Simulation summary

orthorhombic Ca7Ge3N2 [Cmmm] was studied in DFT (r2SCAN), where its magnetic moment equals 0.00 μ_B/atom.
Within DFT (r2SCAN), tetragonal Ho5GaS4 [I4/m] is found to have a mean atomic volume of 21.5 Å3/atom.
Within DFT (r2SCAN), hexagonal LiHoGe [P-62m] is found to have a density ρ of 6.78 g/cm3, a decomposition energy ΔEd (compound minus competing phases) of -87 meV/atom and a density of states at the Fermi level of 0.04 per eV per atom.
monoclinic Li60BiTa11O60 [C2/m] was studied in DFT (r2SCAN), where its formation enthalpy equals -2.47 eV/atom.